Simulation summary

r²SCAN predicts that Mg2B2O5 (#2) has a bulk elastic modulus of 129 GPa.

phonons alone in PBEsol, with the spins held in order, at 300 K predicts that Fe4Ni5Zn (#83) has a phonon contribution to the electrical resistivity at 300 K of 3.81 μΩ·cm and a mean free path of conduction electrons at 300 K limited by lattice vibrations alone of 41.4 nm.

r²SCAN gives Ti4Ta2C5 (C2/m) a λ⟨ω²⟩ (r2SCAN) of 870 meV², a r2SCAN logarithmically averaged phonon energy ħω_log of 40.1 meV and a thermodynamic critical field Hc at 0 K of 0 mT.

r2SCAN with spin-orbit coupling predicts that Fe5OsBe4Si6 (P4/mmm) has an E_inv (r2SCAN, negative for inverted bands) of 0.16 eV.

r²SCAN predicts that ZnBe15O16 (#156) (temperature: 300) has a phonon thermal conductivity along the c axis at 300 K from r2SCAN Boltzmann transport calculations of 47.15 W/mK.

r²SCAN gives BeH2 (P41212) a phonon thermal conductivity κph in the direction where it is highest, from the Boltzmann equation with r2SCAN at 300 K of 16.79 W/mK.

HSE06 gives MgNi3O7 (#167) a theoretical Eg (direct) of 2.69 eV.

r²SCAN gives Fe8Co3Cu (P4/mmm) a maximum local magnetic moment of 2.93 μB, a spontaneous magnetization of 2.28 T, a magnitude of the spin polarisation of the Fermi-level density of states of 56 % and an energy by which FM order is favored over the best competing order of 262 meV per magnetic atom.

HSE06 predicts that BaMgPd2O6 (#162) (temperature: 300) has a BTE-calculated κ_latt in the direction of easiest heat flow at 300 K (DFT-HSE06) of 14.62 W/mK, an average isotopically pure lattice thermal conductivity at 300 K (BTE, HSE06) of 11.21 W/mK, a 4-phonon scattering normalised by total scattering for heat-transporting modes at 300 K (phonon Boltzmann equation, HSE06 hybrid DFT) of 8.8 %, a HSE06 BTE mean free path Λ50 at 50% thermal conductivity accumulation at 300 K of 20.8 nm, an aa component of the lattice thermal conductivity tensor at 300 K (phonon Boltzmann equation, DFT-HSE06) of 14.62 W/mK and a lattice thermal conductivity along the b axis at 300 K from the Boltzmann transport equation with HSE06 of 14.62 W/mK.

phonons alone in r2SCAN, at 300 K gives ScBeSi (#129) an electron λ_mfp (300 K, r2SCAN, any SOC correction applied) of 4.3 nm and a phonon contribution to the electrical resistivity at 300 K of 32.49 μΩ·cm.

r2SCAN+U, at 0 K, by one route predicts that Pb2FeTaO6 (R3) has a spontaneous polarization of 56.7 μC cm⁻².

r²SCAN gives TiCoB (#189) a total magnetic moment per atom of 0.00 Bohr magnetons per atom.